Computed values

Compound & Space group & Case & Functional & Remark & Result \\
\hline
monoclinic zirconium sulfide ZrS3 & P21/m & uniaxial strain ε = -2.25% along [001] & GFN1-xTB (tight binding) & doubtful: it relaxed to a cell whose proportions differ from the given one's by over 8% & CBM effective mass 0.98 m_0 \\
Rb4ZrTiSb4 & I222 & - & mBEEF & - & cell volume per atom 43.0 Å³/atom \\
rhombohedral Ge3NO4F3 & R3 & - & rev-vdW-DF2 & - & cell volume per atom 16.6 Å³/atom \\
monoclinic Bi2Ge2Se7 & C2/m & - & LAK & - & median of the energy distribution of optical transitions 2.554 eV \\
cubic zinc titanium fluoride ZnTiF6 & Fm-3m & - & PET-MAD-S 1.6 (machine-learned potential) & - & formation energy per atom -3.29 eV per atom \\
rhombohedral ruthenium gallium chloride RuGaCl6 & R-3 & - & r2SCAN+D3(BJ) & - & magnetic moment 0.12 μB per atom \\
monoclinic Ti4Co2AgIn4 intermetallic & P2/m & - & SevenNet-l3i5 (machine-learned potential) & - & Voigt–Reuss–Hill shear modulus 28.89 GPa; E_Hill 78.38 GPa; Poisson's ratio (Hill) 0.357; longitudinal wave speed cL in a polycrystal 4.201 km s⁻¹; transverse elastic wave velocity in the polycrystal 1.983 km s⁻¹; Debye temperature from elastic constants 253.5 K \\
Co3Zn2B2 & Cmmm & - & HSE & doubtful: the cell isn't fully relaxed & calculated band gap 0.00 eV \\
tetragonal Nb5V2 intermetallic & I4/mmm & -3.6% isotropic strain within the (001) plane & GGA-PBEsol & - & E_strain 39.12 meV per atom; mean in-plane stress σ∥ (positive = tensile) -10.66 GPa \\
antiperovskite Mn4N & Pm-3m & - & HSE & - & bulk modulus B0 116 GPa \\
tetragonal MnAg3 intermetallic & I4/mmm & - & r²SCAN & not the ground state & bulk modulus B0 100 GPa \\
trigonal Ba2Ag6In intermetallic & P-3m1 & - & WC & - & formation energy per atom -0.18 eV per atom \\